DFT results

With r2SCAN, we obtain for Mn10N8Ni (space group C2/m) a Ni 3d projected DOS at the Fermi level (states/eV per Ni atom) of 0.25, a Mn 3d projected DOS at the Fermi level (states/eV per Mn atom) of 0.43 and a N 2p projected DOS at the Fermi level (states/eV per N atom) of 0.12. Calculations on NiScSi2Zr (space group C2/m) with r2SCAN yield a Sc 3d projected DOS at the Fermi level (states/eV per Sc atom) of 0.47, a Zr 4d projected DOS at the Fermi level (states/eV per Zr atom) of 0.64, a Ni 3d projected DOS at the Fermi level (states/eV per Ni atom) of 0.52 and a Si 3p projected DOS at the Fermi level (states/eV per Si atom) of 0.20.